First-principles data

Calculations on the etch step (*Si)2(*SiI)SiI + I2(g) → (*Si)(*SiI)SiI2 + *SiI (I2 breaking the Si-Si back bond) on Si(100)-2×1 with the dangling bond of every dimer atom saturated by one I (1.18 nm² slab model) with HSE06-D3(BJ)//r2SCAN+rVV10 (remark: includes the strain of a crowded layer; its k-points omit Γ, so the gap may be too wide) yield a theoretical band gap of the thin slab before the reaction step, including surface states of 1.85 eV, a highest occupied orbital energy of the initial slab on the absolute vacuum scale of -5.86 eV and a lowest unoccupied orbital energy of the initial slab on the absolute vacuum scale of -4.02 eV.

With HSE06-D3(BJ)//r2SCAN+rVV10, we obtain for the etch step (*O)SiF3 + HBr(g) → *OH + SiBrF3(g) (HBr breaking the last Si-O back bond; once the site has reacted with 1 HF) on (0001)-oriented α-quartz (SiO2) with 9.7 × 10¹⁴ geminal surface hydroxyls per cm² (1.44 nm² slab model) a theoretical band gap of the thin slab before the reaction step, including surface states of 7.45 eV, a highest occupied orbital energy of the initial slab on the absolute vacuum scale of -9.12 eV, a lowest unoccupied orbital energy of the initial slab on the absolute vacuum scale of -1.66 eV, a theoretical Eg of the thin slab at the TS, surface states included of 6.33 eV, a theoretical gap between the highest occupied and lowest unoccupied levels of the thin slab, surface states included, after the step and loss of any gaseous product of 7.41 eV and an E_HOMO of the reacted slab (E_vac = 0, any gas product removed) of -9.05 eV.

With HSE06-D3(BJ)//r2SCAN+rVV10, we obtain for the reaction InCl(g) → InCl* (adsorption of a growth species) on clean GaP(001)-2×4 with mixed dimers (lateral cell size 2.36 nm²) (remark: its k-points omit Γ, so the gap may be too wide) a theoretical gap of the thin slab with its surface states (before adsorption) of 1.93 eV, a highest occupied level of the slab (before adsorption, relative to vacuum) of -5.05 eV, a lowest unoccupied level of the slab (before adsorption, relative to vacuum) of -3.12 eV, a theoretical gap of the thin slab with its surface states (with the molecule adsorbed) of 1.93 eV, a highest occupied level of the slab (with the molecule adsorbed, relative to vacuum) of -5.13 eV and a lowest unoccupied level of the slab (with the molecule adsorbed, relative to vacuum) of -3.20 eV.

With HSE06-D3(BJ)//r2SCAN+rVV10, we obtain for the etch step (*N)3Si(NH2) + HF(g) + HF(g) → (*N)3SiF + HF(g) + NH3(g) (HF replacing NH2, with a second HF as the proton's relay) on β-Si3N4(10-10) (NH2: 4.5 nm⁻², NH: 4.5 nm⁻²) (1.32 nm² slab model) a theoretical band gap of the thin slab before the reaction step, including surface states of 4.67 eV, a highest occupied orbital energy of the initial slab on the absolute vacuum scale of -5.52 eV, a lowest unoccupied orbital energy of the initial slab on the absolute vacuum scale of -0.85 eV, a theoretical gap between the highest occupied and lowest unoccupied levels of the thin slab, surface states included, after the step and loss of any gaseous product of 4.84 eV, an E_HOMO of the reacted slab (E_vac = 0, any gas product removed) of -5.70 eV and a vacuum-referenced energy of the slab's lowest unoccupied state after reaction and desorption of any volatile product of -0.86 eV.